Computed values

* a free-standing (111) film of 5 cation layers cut from polar orthorhombic (Pca21) ZrO2, polar axis c, with 4 H2O taken up on each face and 1 × (H⁺ taken off on the positive face and H⁺ added on the negative face) per 46 Å² cell: one-shot HSE06 on r²SCAN+rVV10 orbitals and geometries (remark: not checked against measurements; some molecules are loosely bound and turn easily; sensitive to the arrangement of H) change in ionization potential relative to the bare film (from the bulk VBM, averaged over both surfaces) -1.61 eV
* amorphous In-Ga oxide (In:Ga = 1:2), In atom (bonded to 5 O at 2.05 to 2.26 Å), defect-free, quenched sample 1: HSE06 on r²SCAN geometries (remark: such values missed their lab check, which had only other elements; a learned potential made the glass) ¹¹⁵In NMR quadrupolar coupling parameter C_Q 290 MHz
* the aqueous cleavage of the Si-O bond of Si(OSiH3)3-OH (a cluster model of SiO2) by F⁻ with NH4⁺, 3 further explicit waters, etchant at 1 mol/L, its parts already together, associative path: r²SCAN-D4/SMD//B3LYP-D4 (remark: this method missed its lab check) G(reactant complex) − G(separated reactants) at 25 °C 9.9 kJ/mol, Gibbs energy of activation Δ‡G for TS1 measured from the isolated reactants (formation of the Si-F bond, 25 °C) 38.8 kJ/mol, ΔG for forming the first intermediate, an adduct, from the separate reactants at 25 °C 21.7 kJ/mol, ΔG of the second intermediate vs. separated reactants (adduct, 25 °C) 45.6 kJ/mol, free energy of the third transition state (Si-O bond breaking) with respect to the isolated reactants at 25 °C 66.1 kJ/mol, G(product complex) − G(separated reactants) at 25 °C 24.8 kJ/mol
* gas-phase elimination of an atomic chlorine anion from Ge(GeH3)Cl3⁻ to leave Ge(GeH3)Cl2: ωB97M-V//ωB97X-D3(BJ) (remark: not checked against measurements) dissociation energy (T = 0 K) 1.72 eV
* K adatom on Cu(100): RPBE (remark: the same calculation in r2SCAN+rVV10 missed its lab check on metal adatoms) atomic adsorption energy with respect to the isolated atom (negative means binding) -1.738 eV
* substitutional sulfur impurity on a host site 4.5 Å below the stepped (211) face of rhodium: rev-vdW-DF2 (remark: this method missed its lab check on pure metals; run without spin, though it may be magnetic) formation energy of substitutional S on the Rh site relative to H2S(g) − H2(g) and Rh(s) 1.09 eV
* aqueous [B(H2PO4)(OH)2(H2O)] complex, tetrahedral, singlet, ligand bound by 1 phosphoryl O, protonated at phosphoryl O ×2; ligand, in any protonation state: phosphate: B3LYP-D4/C-PCM with 12 explicit outer waters average B–O(phosphoryl) bond length 1.497 Å, mean B–O(hydroxido) bond length 1.429 Å, mean B–O(aqua) distance 1.565 Å, H-bond count with outer waters (solute as donor) 6, number of H-bonds accepted from outer-shell waters 7
* cubic In2O3, Zn_In-H_i associate, charge +1, spin 1/2, on the In site with 6 O at a mean 2.19 Å, about C1 symmetry, nucleus: O with 4 In at 2.14 to 2.29 Å, 2.66 Å from the atom with the most spin: HSE06 p-projected spin magnetization within the atom's PAW sphere 0.083 electrons
* (21-31) twin boundary in osmium with the hexagonal close-packed structure: r2SCAN radius of the largest interstitial hole, to the nearest nucleus 2.14 Å
* low-cristobalite SiO2(101) carrying 4.9 single silanol (≡Si–OH) sites per nm², etch step (*NH)(*O)2SiF + HF(g) + H2O(g) → (*NH)(*O)SiF2 + *OH + H2O(g) (HF breaking the Si-O back bond, with H2O as the proton's relay; NH in place of one of the site's O neighbours), 1.63 nm² surface cell: HSE06-D3(BJ)//r²SCAN+rVV10 with a CCSD(T) cluster correction (remark: not checked against measurements; a better way to the gas may need less) desorption energy E_des of the volatile product 0.69 eV
* a-InGaZnO (In:Ga:Zn = 3:1:2), Zn atom (bonded to 4 O; 2.88 Å from the defect) at an O vacancy holding two H (charge +2; as one H on metal and a hydroxyl; the missing O was bonded to 4 In; nearest metals In at 2.0 Å, In at 2.2 Å, In at 2.3 Å, In at 2.5 Å and Ga at 3.5 Å): r2SCAN (remark: such values missed their lab check; a learned potential made the glass; includes a lasting rearrangement of the glass) ⁶⁷Zn C_Q 36.0 MHz, ηQ 0.29
* surface reaction MoCl5_ads → MoCl4_ads + Cl_ads on Mo(110) with 10.7 × 10¹⁴ cm⁻² of preadsorbed O, surface cell area 1.12 nm²: rev-vdW-DF2 (remark: this method missed its lab check on clean surfaces' barriers; it may split as it lands; a ligand has nearly left the adsorbed molecule; the layer has a lower arrangement that the search missed; the layer rearranges into a higher form than its reference, and a lower one may exist; further bonds break past the saddle) activation energy of the reverse reaction from the separately adsorbed products 2.34 eV